intermetallic TiNbCuAl₅ (P4/mmm, tetragonal), neutral missing Cu atom, 32-atom cell / DFT-r2SCAN / mean outward shift of the defect site's first shell of neighbours -0.002 Å / largest shift of a host atom 0.060 Å
VSnO₄ (vanadium tin oxide) (Cmmm, orthorhombic), neutral missing Sn atom, 24-atom cell / DFT-PBEsol / mean outward shift of the defect site's first shell of neighbours 0.141 Å / largest shift of a host atom 0.420 Å